Calculated properties

When an O atom (bonded to 1 In, 1 Ga and 2 Zn; 2.74 Å from the defect) at interstitial H (charge +1; as a hydroxyl; nearest metals In at 2.6 Å, In at 2.7 Å, In at 2.8 Å, Ga at 2.8 Å and Zn at 2.9 Å) in InGaZnO₄ quenched into the amorphous state at 270 K ps⁻¹ is calculated with HSE06 on r²SCAN geometries (remark: such values missed their lab check; a learned potential made the glass; includes a lasting rearrangement of the glass), the NQCC C_Q for ¹⁷O is 4.83 MHz.